compound, space group, functional, remark, computed band gap [eV], observed
hexagonal KAcS₂, P6₃/mmc, HSE06, -, 3.7, -
orthorhombic K₂Te₃ (potassium tritelluride), Pnma, HSE06, -, 1.3, -
norsethite barium magnesium carbonate, R3̄c, HSE06, -, 6.3, -
monoclinic (CNCl)₃(CCl₄), Pm, r²SCAN+D4, -, 4.8, -
K2P3, Fmmm, an optimally tuned hybrid, -, 2.0, -
Ba2I2O3, P-3m1, r²SCAN+rVV10, -, 2.4, -
GeSiO4, I-4, an optimally tuned hybrid with spin-orbit coupling, -, 9.1, -
tetragonal K₂NiBr₆, P4/mnc, r²SCAN+rVV10, -, 0.2, -
monoclinic NaSmO₂, C2/c, HSE06, 4f levels left out, 5.4, -
hexagonal BaAuP, P6₃/mmc, HSE06, -, 0.0, -
KTb(SO4)2, P-3m1, r2SCAN, 4f levels left out, 5.8, -
orthorhombic Li₂CdSiO₄, Pmn2₁, HSE06, -, 4.6, -
tetragonal RbIn₂Sn₂As₅, P4̄m2, r2SCAN, -, 0.0, -
CuAl2Cl7, Cc, HSE06, -, 4.8, -
orthorhombic Na₂W₄O₁₃ (sodium tetratungstate), Fmm2, r²SCAN+U, -, 1.7, Na2W4O13 (P-1): band gap 3.1 eV
orthorhombic Ga₂(BO₃)F₃, P2₁2₁2, HSE06, -, 6.1, -
monoclinic CaCO₃ (calcium carbonate), P2₁/m, HSE06, -, 6.3, -
α-beryllium sulfate, -, GW (G0W0@r²SCAN), -, 11.1, -
trigonal RbFeMo₂O₈ (rubidium iron molybdate), P3̄m1, HSE06, -, 3.9, -
orthorhombic SrBiO₂Br, Cmcm, PBE, -, 3.2, -
trigonal Ni₄BeAl₂Si₃, P3m1, PBEsol, -, 0.0, -
trigonal BaAg₂Se₂, P3̄m1, HSEsol, -, 1.5, -
cubic Na₂O (sodium oxide), Fm3̄m, DD-r²SCANH, -, 5.3, -
PbFCl-type PrOCl, P4/nmm, HSE06, 4f levels left out, 6.0, -
orthorhombic SrRh₃Ge₂, Imma, r2SCAN, -, 0.0, -
monoclinic Sr₂PI₂, C2/m, HSE06, -, 1.7, -
rhombohedral AgSbTe₂ (silver antimony telluride), R3̄m, r2SCAN, -, 0.0, "AgSbTe2 (Fm-3m): band gap 0.01 eV (very narrow gap, indirect)"
orthorhombic Cs₂Na₃ScTe₄, C222, r²SCAN+rVV10, -, 2.4, -
B1 lead selenide, -, HSE06, -, 0.7, "band gap 0.27 eV (cubic, 300 K)"
orthorhombic K₅AuO₂I₂, Pbam, PBE, -, 1.9, -
monoclinic Sr₄Ta₂O₉, C2/c, r2SCAN, -, 4.2, Sr4Ta2O9 (cubic): band gap 4.81 eV (powder)
Rb2LiCoF6, P63mc, r²SCAN+U, -, 2.5, -